Q: What does optB88-vdW//rev-vdW-DF2 give for the reaction Ir(cod)(Cp)* → Ir(cyclo[CCHCHCHCH])(cod)* + H* on Ir(111) precovered with 1.2 (Cp) per nm² (1.61 nm² cell, cod: 1,5-cyclooctadiene) (remark: the same calculation in rev-vdW-DF2 missed its lab check on clean surfaces' barriers; any barrier to entering the layer is left out)?
A: The apparent activation barrier, referenced to the gas-phase reactant is -0.90 eV.